DFT results

formula, case, theory, remark, isotropic ²⁹Si hyperfine coupling a [MHz], axial ²⁹Si hyperfine coupling b (A∥ = a + 2b) [MHz]
Si, "O in an interstitial position neighboring Te at a substitutional site, charge +1, spin 1/2, about Cs symmetry, nucleus: Si with 4 Si at 2.35 to 2.36 Å, 3.63 Å from the atom with the most spin, mean of 2 alike", r²SCAN on HSE06 geometries, "probably depends on the cell's size; rough, as it's sensitive to the k-mesh; the isotropic part lacks core polarization", -14.9, -0.63
4H-SiC, "Ti substitutional on Si neighboring a Si-on-C antisite, 4H polytype, charge +3, spin 1/2, on the quasi-cubic site of C and the quasi-cubic site of Si, about Cs symmetry, nucleus: Si with 3 C at 1.87 to 1.91 Å, 2.65 Å from the atom with the most spin, mean of 2 alike", PBEsol on HSE06 geometries, the ground state is unsure; the isotropic part lacks core polarization, -50.3, -12.9